First-principles data

With r²SCAN+SOC, we obtain for BaSrIn2N2 (Imma) a density of states N(E) averaged over approximately E_F ± 0.4 eV of 0.195 states/eV per atom and a ΔE_mix vs. P4/nmm SrInN and P4/nmm BaInN of 18.51 meV atom⁻¹.

With MGGAC, we obtain for AuLaNaAs (F-43m) a calculated E_g (direct) of 0.862 eV.

With r2SCAN, we obtain for La2Ca3 (R-3m) (2 GPa) a lattice constant a of 3.737 Å, a unit-cell parameter c of 46.55 Å, a crystallographic density D_x of 3.521 g/cm^3, a ⟨d_NN⟩ of 3.675 Å, a minimum first-shell coordination distance d_min of Ca of 3.737 Å and a longest Ca bond length in the first coordination shell of 3.839 Å.

Calculations on Ta2NbAsSb2 (Amm2) with HSE12s yield a Debye temperature derived from elastic moduli of 358.4 K.